| formula | symmetry | case | method | result |
|---|---|---|---|---|
| hafnium vanadium sulfide Hf2VS6 | R-3 | biaxially strained by +3% in the (0001) plane | rev-vdW-DF2 | ε_⊥ (normal to the (0001) plane) -1.715 % |
| anti-Ruddlesden–Popper Bi2Ca4O | - | uniaxially strained by +1% along [100] | HSE12 | computed band gap 1.69 eV |
| Au2Cu3NiBi2 intermetallic | Amm2 | - | DFT-PBEsol | minimum optical phonon frequency ω_min at the Γ point (imaginary modes negative) 22.47 cm⁻¹ |
| hafnium zirconium carbide Hf3ZrC2 | Pm | uniaxially strained by -2% along [010] | DFT-r2SCAN | DOS within ~0.2 eV of E_F 0.515 states/eV per atom; strain energy per atom 4.772 meV atom⁻¹; uniaxial stress (tension positive) -5.083 GPa |